Calculated properties

polar orthorhombic (Pca21) HfO2 with In on 12.5% of the cation sites and Nb on 12.5% of the cation sites, stress-free, one quasi-random Hf24In4Nb4O64 cell, single domain, axis 1 the long one and 3 along the polarization as counted from fluorite by r2SCAN+rVV10 (remark: not checked against measurements) → piezoelectric constant e33 -1.58 C/m2, piezoelectric constant e31 -2.37 C/m2, piezoelectric constant e32 -1.65 C/m2, piezoelectric constant e15 -0.36 C/m2, piezoelectric constant e24 0.67 C/m2
As-site-doped GaAs (F-43m) with 6.9×10²⁰ Si atoms per cm³ (3.12% of that sublattice), neutral dopants arranged periodically, fixed undoped r2SCAN cell, without spin-orbit interaction by LAK on r2SCAN geometries (remark: the same calculation in HSE06 missed its lab check) → Burstein–Moss shift ΔEBM (undoped host, rigid bands, same hole concentration) 0.415 eV, optical m* (undoped host, RBA, same hole density p) 0.426 m₀, unscreened plasmon energy of the undoped host at matched hole density in the rigid-band approximation (RBA) 1.49 eV
a-SiO2 slab with 4.1 surface OH per nm², reaction O-H* + RuO4 → O-RuO3(OH)* at a full inhibitor layer of butyltrihydroxysilane (bound by Si(nBu)(OH)3 + H* → SiC4H11O2* + H2O; 2.8 per nm²), less one molecule per cell,, surface cell area 1.45 nm² by HSE06-D3(BJ)//r2SCAN+rVV10 (remark: not checked against measurements; one patch of a glass that a learned potential made; the slab has a lower form) → transition-state energy relative to the separated reactants 0.81 eV, ΔE‡ (from the adsorbed state) 1.48 eV, ΔETS, inhibited minus uninhibited surface, each at its best site 0.01 eV, reaction energy before product desorption, relative to the separated reactants 0.59 eV
amorphous InGaZnO4 quenched at 270 K/ps, Zn atom (with a share of the trapped electrons; neighbours O at 1.99, 2.12 and 2.15 Å; nearest metal Zn at 2.50 Å; 1.81 Å from the defect) at an O vacancy holding one H (charge -1; as H on metal; the missing O was bonded to 1 In, 1 Ga and 2 Zn; nearest metals Zn at 1.7 Å, Zn at 1.8 Å, Ga at 1.8 Å, In at 2.6 Å and Zn at 3.3 Å) by r2SCAN ΔSCF (remark: not checked against measurements; a learned potential made the glass; it may ionize in a larger cell; metals trap two of the electrons, and in HSE06 such forms are almost never as stable as charge +1; without the cell's charged background, about 0.2 eV higher per unit of positive charge) → ΔEB(Zn 2p) with respect to the pristine-film Zn average -0.12 eV
amorphous HfOF2, ligand transfer F* + Hhfac → hfac* + HF, which hands hfac to a top Hf atom (originally bonded to 6 F), 1.39 nm² cell by r2SCAN+rVV10 (remark: not checked against measurements; one site of one small amorphous model) → adsorption energy of the unreacted molecule (negative = exothermic) -1.85 eV, reaction energy ΔE = E(separated products) − E(separated reactants) -0.13 eV, energy of the adsorbed product state with respect to the separated reactants -0.78 eV, energy to desorb the gaseous product 0.65 eV, reaction energy ΔE = E(separated products) − E(separated reactants), lowest-energy surface structure found -0.31 eV
bare Ru(0001) surface, tricarbonyl(2,3-dimethylbutadiene)ruthenium adsorbed on a full inhibitor layer of pyridine (bound by pyridine → pyridine*; 2.5 per nm²), less one molecule per cell,, surface cell area 1.57 nm² by transition-state theory on rev-vdW-DF2//r2SCAN+rVV10 (remark: not checked against measurements; with estimated vibrations) → Arrhenius activation energy for molecular desorption (250 °C) 3.19 eV, log10[k_des,mol (s⁻¹)] at 150 °C -18.2, log10[k_des,mol (s⁻¹)] at 250 °C -10.9, log10[k_des,mol (s⁻¹)] at 350 °C -6.0
Cu(100) with 3.9 I/nm² on the terrace, etch step *CuI + *I → CuI2(g) (the Cu is an adatom, and takes I from the terrace), 1.01 nm² supercell by RPBE//r2SCAN+rVV10 (remark: not checked against measurements) → energy of reaction to the adsorbed products, desorption energy not included -0.04 eV, ΔEr to the lowest-energy adsorbed product found -0.39 eV
a-Al2O3 slab with 7.2 surface OH per nm², MoO2Cl2 adsorbed on a full inhibitor layer of hexamethyldisilazane (bound by SiMe3(NHSiMe3) + H* → SiC3H9* + SiC3H11N; 2.7 per nm²), less one molecule per cell,, surface cell area 1.11 nm² by rev-vdW-DF2//r2SCAN+rVV10 (remark: not checked against measurements; one patch of a glass that a learned potential made; the slab has a lower form) → energy change on adsorption of the intact molecule (negative if bound) -0.96 eV
a-TiO2 slab with 4.1 surface OH per nm², reaction C6H11O* + H* → C6H12O at a full inhibitor layer of 3-hexyne (bound by hexyne + H* → C6H11*; 2.7 per nm²), surface cell area 1.46 nm² by r2SCAN+rVV10 (remark: this method missed its lab check on layers' densities and losses; one patch of a glass that a learned potential made) → energy barrier to reaction 0.81 eV, energy change of reaction, with the products still adsorbed 0.69 eV, reaction energy including product desorption 2.08 eV, ΔE_des (gaseous product) 1.39 eV
wurtzite ZnO, zinc-site aluminum (Al_Zn), +1 charge state, excluding phonon scattering by free carriers, isotropic average by HSE06 (partly with r2SCAN force constants) + T-matrix and Boltzmann transport (remark: the same calculation in r2SCAN missed its lab check on dopants that give free carriers; the defect's scattering is probably a little low) → phonon thermal conductivity at 300 K and a defect density of 1 × 10¹⁷ cm⁻³ 54.1 W/m-K, lattice component of the thermal conductivity at 300 K with 1 × 10¹⁸ defects per cm³ 54.0 W/m-K, phononic thermal conductivity at 300 K with 1 × 10¹⁹ defects per cubic centimetre 53.0 W/m-K, lattice heat conductivity for 1 × 10²⁰ defects per cubic centimetre at 300 K 45.5 W/m-K, lattice thermal conductivity at 300 K for a defect concentration of 1 × 10²¹ cm⁻³ 24.1 W/m-K
TiN(001)/m-HfO2(010)/TiN(001) stack with 3.7 extra O atoms per nm², O atom (bonded to 4 Hf at 2.12 to 2.33 Å; 2.5 Å from the defect's centre; 4.3 Å into the monoclinic HfO2(010) from the electrode's outer plane) at an O vacancy (2.0 Å into the monoclinic HfO2(010) from the electrode's outer plane) in a stack by LAK ΔSCF on r2SCAN geometries (remark: atoms' shifts narrowly missed their lab check; one small model of the interface; a lower structure may be missing; the shift's zero is unsure by a few tenths of an eV) → BE(O 1s) − mean BE(O 1s in defect-free monoclinic HfO2(010), 3–5.5 Å from the metal) 0.12 eV
AlN(10-10), with one NH2 on each top Al and one H on each top N, reaction N-AlMe(OiPr)* + NH3 → N-Al(NH2)(OiPr)* + CH4 (co-reactant's ligand exchange; following N-H* + AlMe2(OiPr) → N-AlMe(OiPr)* + CH4; the grafted Al is bonded to one N and one NH2 of the surface), 0.93 nm² cell by transition-state theory on ωB97M-V//r2SCAN+rVV10 (remark: r2SCAN+rVV10 missed its lab check on barriers; a lower path may exist) → decadic logarithm of the rate per available site in 1/s, from the gas phase over the barrier, at 1 Torr and 100 °C -22.0, decadic logarithm of the rate per available site in 1/s, from the gas phase over the barrier, at 1 Torr and 200 °C -16.6, decadic logarithm of the rate per available site in 1/s, from the gas phase over the barrier, at 1 Torr and 300 °C -13.0, decadic logarithm of the rate per available site in 1/s, from the gas phase over the barrier, at 1 Torr and 400 °C -10.5, log10 of the rate constant in s⁻¹ from the adsorbed state at 100 °C -16.7, log10 of the rate constant in s⁻¹ from the adsorbed state at 200 °C -10.4
a-InGaZnO (In:Ga:Zn = 1:1:2), O atom (bonded to 1 In, 1 Ga and 1 Zn at 1.84 to 2.08 Å), pristine structure from quench run 4 by r2SCAN with semicore states (remark: such values missed their lab check; a learned potential made the glass) → C_Q (e²qQ/h) of ¹⁷O 4.00 MHz
aqueous species HfCl3(H2O)5⁺, singlet complex with a dodecahedral structure by ωB97M-V/SMD//B3LYP-D4 with no outer waters → lowest Hf–Cl bond order (Wiberg) 0.64, max. WBI(Hf–Cl) 0.80, lowest Hf–OH2 Wiberg bond index 0.33, largest Hf–water Wiberg bond order 0.39
a-InGaZnO (In:Ga:Zn = 3:2:1), H atom (neighbours In at 1.85 Å (which has 4 O), In at 2.12 Å (5 O); nearest O at 2.67 and 2.72 Å) at an O vacancy holding one H (charge +1; as H on metal; the missing O was bonded to 3 In and 1 Ga; nearest metals In at 1.9 Å, In at 2.2 Å, In at 2.6 Å, Ga at 2.7 Å and In at 3.8 Å) by r2SCAN meta-GGA (remark: such values missed their lab check, which had only other elements; a learned potential made the glass) → C_Q(²H) 0.035 MHz, electric-field-gradient (EFG) asymmetry η 0.58
4H-SiC (P63mc) at a substitutional As doping level of 3.8×10²⁰/cm³ (0.781% of Si lattice sites), ordered array of neutral impurities on quasi-cubic (k) sites, 4 nearest-neighbor C, pure host's r2SCAN lattice, local symmetry 3m, spin-orbit coupling neglected by TASK on r2SCAN geometries (remark: the same calculation in HSE06 missed its lab check; another form is close in energy, and other methods may prefer it) → optical effective mass of the undoped host in the rigid-band approximation at the same electron concentration 0.391 m₀, unscreened plasma energy Ep for an equal density of conduction electrons in the frozen band structure of the undoped crystal 1.15 eV